First-principles data

rhombohedral Hf2PdTe6 (space group R-3, #148) by LDA (remark: doubtful: the cell and its end members may not have kept one structure) => PdTe2–HfTe2 mixing energy (P-3m1 endmembers as reference) 104.7 meV atom⁻¹